DFT results

the gas-phase reaction SbH2(OiPr) → SbH2(OH) + propene / transition-state theory on ωB97M(2)//PBE0-D3(BJ) (remark: not checked against measurements) / log10 of the high-pressure-limit unimolecular rate constant k∞ in s⁻¹ at 200 °C: -14.1 / log10 of the high-pressure-limit unimolecular rate constant k∞ in s⁻¹ at 300 °C: -9.2 / log10 of the high-pressure-limit unimolecular rate constant k∞ in s⁻¹ at 400 °C: -5.7